| Compound | Space group | System | Theory | Formation enthalpy [eV/atom] |
|---|---|---|---|---|
| rhombohedral As1 Bi1 I1 S1 Sb1 Te3 | No. 160 | - | r2SCAN+rVV10 | -0.20 |
| cubic O7 Te1 Zn4 | No. 216 | - | r2SCAN meta-GGA | -1.38 |
| triclinic Au3 Cu1 O6 | No. 1 | - | r2SCAN meta-GGA | -0.23 |
| orthorhombic Be2 N2 Zn1 | No. 36 | - | r2SCAN meta-GGA | -0.70 |
| tetragonal Ga1 Ge1 Nd1 Zn2 | No. 107 | - | r2SCAN meta-GGA | -0.52 |
| rhombohedral Hf7 O16 Pb2 | No. 148 | - | r2SCAN meta-GGA | -3.37 |
| tetragonal Cu5 Pd4 Sr1 Zn4 | No. 140 | - | r2SCAN meta-GGA | -0.35 |
| monoclinic In1 Sb1 Sn3 | No. 9 | - | r2SCAN+rVV10 | -0.02 |
| Li2Zr7S9 | P-3m1 | - | r2SCAN meta-GGA | -1.79 |
| cubic Mo1 Ru2 Zn1 | No. 225 | - | HSE06 hybrid DFT | -0.18 |
| tetragonal Cs3 F12 In5 | No. 115 | spin polarization neglected | r2SCAN+rVV10 | -2.61 |
| trigonal Al17 N17 Sc3 | No. 156 | - | r2SCAN meta-GGA | -1.53 |